Calculated properties

According to DFT (LDA), RbZnAs in P4/nmm (on the lattice of KZnAs) has a calculated band gap E$_g$ of 0.00 eV.